{"compound": "Sc3IrC4", "space_group": "C2/m, no. 12", "method": "r²SCAN", "mean atoms-in-molecules (AIM) basin volume for Sc [Å³]": 9.4, "mean atoms-in-molecules (AIM) basin volume for Ir [Å³]": 17.4, "mean atoms-in-molecules (AIM) basin volume for C [Å³]": 11.8}